Q: What does DFT-PBEsol give for PbGeCSi in R3m (at p = 8 GPa)?
A: The ΔV/V$_0$ is -7.201 %.

Task: estimate the MACE-MPA-0 (machine-learned potential) result for Ni$_5$Gd in P6/mmm (+3% [11$\bar{2}$0] uniaxial strain).
Answer: energy difference ΔE with respect to the unstrained lattice 6.351 meV per atom and uniaxial stress (tension positive) 4.827 GPa